CoTi₅Sb₂ [I4/mcm, #140] by PBE => unit-cell edge length a 10.48 Å, c 5.067 Å, crystal density 6.463 g/cm³, nearest-neighbor distance averaged over all atoms 2.603 Å, minimum distance from Co to its nearest neighbors 2.533 Å, maximum first-shell Co–neighbour separation r_max 2.567 Å
W4MoN5 [P-6m2], +0.5% uniaxial strain along [0001] by r2SCAN => unit-cell edge length a 2.854 Å, c 14.54 Å, crystal density 14.60 g/cm³, nearest-neighbor distance averaged over all atoms 2.183 Å, minimum distance from W to its nearest neighbors 2.151 Å, maximum first-shell W–neighbour separation r_max 2.206 Å
ordered Si₀.₅Ge₀.₅ [I4̄m2, #119], uniaxially strained by +1% along [110] by PBEsol => unit-cell edge length a 3.939 Å, c 16.55 Å, crystal density 3.908 g/cm³, nearest-neighbor distance averaged over all atoms 2.394 Å, minimum distance from Si to its nearest neighbors 2.374 Å, maximum first-shell Si–neighbour separation r_max 2.403 Å
WGeSi2O8 [Pm] by PBE => unit-cell edge length a 4.472 Å, b-axis length 2.749 Å, c 9.045 Å, crystal density 6.581 g/cm³, nearest-neighbor distance averaged over all atoms 1.833 Å, conventional unit-cell parameter β 91.40 °
FeCrP₂O₈ [P2₁/m, #11] by PBE+U => unit-cell edge length a 4.826 Å, b-axis length 5.812 Å, c 9.934 Å, conventional unit-cell parameter β 91.20 °
Sn₂Ag₃Co₃ [Pmm2, #25], (100) biaxial strain, ε = +2% by PBE => unit-cell edge length a 4.388 Å, b-axis length 5.874 Å, c 5.208 Å, crystal density 9.128 g/cm³, nearest-neighbor distance averaged over all atoms 2.652 Å, minimum distance from Sn to its nearest neighbors 2.689 Å
AlInPSb [Pmm2, #25] by r2SCAN => unit-cell edge length a 4.212 Å, b-axis length 4.285 Å, c 6.040 Å, crystal density 4.486 g/cm³, nearest-neighbor distance averaged over all atoms 2.530 Å, minimum distance from In to its nearest neighbors 2.594 Å
YH₂F [P4/mmm, #123] by PBEsol => unit-cell edge length a 4.239 Å, c 4.299 Å, crystal density 2.363 g/cm³, nearest-neighbor distance averaged over all atoms 2.127 Å, minimum distance from H to its nearest neighbors 2.119 Å, maximum first-shell H–neighbour separation r_max 2.119 Å